According to PBEsol, wz-BeO with a cation-site Mg concentration of 25% (σ = 0, single SQS configuration, Be36Mg12O48) (remark: not checked against measurements) has a unit-cell parameter a of 2.850 Å and a c lattice parameter of 4.515 Å.
According to a collision-limit estimate on PBE0-D3(BJ), the gas-phase reaction As(SiH3)Cl2 → AsCl2 + SiH3 (remark: not checked against measurements) has an upper bound on log10(k∞/s⁻¹) at 200 °C of -7.4, an upper bound on log10(k∞/s⁻¹) at 300 °C of -3.0 and an upper bound on log10(k∞/s⁻¹) at 400 °C of 0.1.
According to r2SCAN+rVV10, tetragonal (P42/nmc) Hf0.5Zr0.5O2 with Gd on 12.5% of the cation sites and compensating vacancies on 3.12% of the O sites (clamped to the polar phase's (111) plane at +2% biaxial strain, in its own lowest orientation, one quasi-random Hf14Zr14Gd4O62 cell) (remark: the tetragonal cell is distorted, and is tetragonal only on average) has a mean Born dynamical charge of Gd of 4.03 e, a mean Born dynamical charge of Hf of 5.20 e, a mean Born dynamical charge of Zr of 5.30 e and a mean Born dynamical charge of O of -2.63 e.
According to binary-encounter-Bethe (BEB) theory on Hartree-Fock orbitals with an ωB97M-V threshold, gaseous Zr(iPr)Cl3 (name: trichloro(isopropyl)zirconium) (remark: not checked against measurements; Hartree-Fock's electronic state may differ from DFT's) has a maximum total electron-impact ionization cross section of 20.6 Å² and an E(σ_max) for electron-impact ionization of 74 eV.